{"compound": "NaCoSeS", "space_group": "R3m", "method": "HSE06 hybrid DFT", "computed Eg [eV]": 1.52}
{"compound": "LiGdCl4", "space_group": "I41/a", "method": "HSE06 hybrid DFT", "computed Eg [eV]": 5.80}
{"compound": "C14H12O2Se", "space_group": "C2/c", "method": "r2SCAN+rVV10", "computed Eg [eV]": 4.04}
{"compound": "sodium strontium orthoborate (NaSrBO3)", "space_group": "P21/c", "method": "r2SCAN meta-GGA", "computed Eg [eV]": 4.60}